DFT results

r2SCAN meta-GGA predicts that Sc3NbO (Pm-3m) has a colour CIELAB (L*) of 78, a colour CIELAB (a*) of -4, a colour CIELAB (b*) of -1 and a colour CIELAB (C*) of 4.
r2SCAN meta-GGA gives BiPtSe (P2_13) an interband ε2 (3 eV) of 17 and an interband ε2 (5 eV) of 8.7.
r2SCAN+U predicts that YAcFe2O6 (Cm) has a net magnetic moment of 0.00 μB per atom.
r2SCAN+rVV10 gives La3NTeSe (P2_1/m) a reflectance (450 nm) of 21 %, a reflectance (550 nm) of 18 %, a reflectance (633 nm) of 15 % and a reflectance (650 nm) of 15 %.